{"formula": "Li2CdSiS4", "sg": "I-42m", "xc": "GGA-PBEsol", "GH [GPa]": 18.59, "polycrystalline Young's modulus (Hill) [GPa]": 49.12, "stiffness matrix element C11 [GPa]": 69.30, "stiffness matrix element C12 [GPa]": 46.30, "stiffness matrix element C13 [GPa]": 34.44}